Crystal  Space group  Case  Functional  Remark  Result
wurtzite GaN  P63mc  Pd on Ga's site, charge 0, spin 3/2, about C3v symmetry, nucleus: Ga with 4 N at 1.94 to 1.95 Å, 3.21 Å from the atom with the most spin, mean of 3 alike  PBEsol on HSE06 geometries  the isotropic part lacks core polarization  isotropic ⁶⁹Ga hyperfine coupling a -4.24 MHz; axial ⁶⁹Ga hyperfine coupling b (A∥ = a + 2b) 0.99 MHz
amorphous mixed oxide of indium, gallium and zinc in the atomic proportions 2:3:1  -  O atom (bonded to 1 In and 2 Ga at 1.86 to 2.12 Å), undefected host, quenched structure no. 8  LAK on r2SCAN geometries  such values missed their lab check; a learned potential made the glass  quadrupole coupling C_Q of ¹⁷O 5.45 MHz
5-atom Mg cluster on single-layer hexagonal BN  -  lowest-energy non-flat-lying structure  r2SCAN+rVV10  -  shortest Mg-Mg distance within the cluster 2.96 Å; shortest distance to a surface N atom 3.45 Å; net Bader charge on the cluster 0.16 e; net Hirshfeld spin moment on the cluster 0.0 μB; adhesion energy against the free cluster frozen in this shape (positive if bound) 0.50 eV
C diffusion along the coincidence interface of Ru(0001) with N-terminated wurtzite AlN(000-1)  -  4:3 heterointerface supercell, azimuthal angle 30°, misfit strain of 0.5% and 0.5% accommodated in AlN  r2SCAN  this method missed its lab check; an idealized interface  migration barrier of the interstitial C (along [2-1-10]) 1.55 eV; migration barrier of the interstitial C (along [01-10]) 1.55 eV